Within r2SCAN+rVV10 shifted to the HSE06 gap, NpBi2Cs2S6 [C2/m] is found to have a refractive index at 589 nm normal to the ab plane of 2.38, a RI at 589 nm (along a) of 2.69 and a refractive index along the b axis at 589 nm of 2.69. Within r2SCAN shifted to the HSE06 gap, Na5H7S4O18 [P-1] is found to have a refractive index at 589 nm for light polarized at 32° to a of 1.51, a refractive index for 589 nm light polarised at an angle of 24° to the b-axis of 1.53 and a refractive index at 15° from [001] at a wavelength of 589 nm of 1.54. C9H11ClFNPd [P-1] was studied in r2SCAN+rVV10 shifted to the HSE06 gap, where its refractive index at 589 nm for light polarized at 40° to a equals 1.63, its refractive index for 589 nm light polarised at an angle of 16° to the b-axis equals 1.91 and its refractive index at 34° from [001] at a wavelength of 589 nm equals 1.99. Within r2SCAN+U shifted to the HSE06 gap, U2(C2O4)F6·2H2O [C2/c] is found to have a refractive index at 26° from [001] at a wavelength of 589 nm of 1.59, a refractive index along the b axis at 589 nm of 1.65 and a refractive index at 589 nm for light polarized at 33° to a of 1.77.